First-principles data

Calculations on an H atom (neighbours Ga at 1.61 Å (which has 3 O), Zn at 1.91 Å (2 O); nearest O at 2.81 and 2.85 Å) at an O vacancy holding two H (charge 0; as two H on metals; the missing O was bonded to 1 In, 1 Ga and 1 Zn; nearest metals Ga at 1.7 Å, Zn at 1.8 Å, In at 2.7 Å, Zn at 2.8 Å and In at 3.5 Å) in amorphous InGaZnO4 of low density (5.24 g/cm³) with HSE06 on r2SCAN geometries (remark: such values missed their lab check, which had only other elements; a learned potential made the glass) yield a quadrupole coupling C_Q of ²H of 0.065 MHz and a field-gradient asymmetry η of 0.34.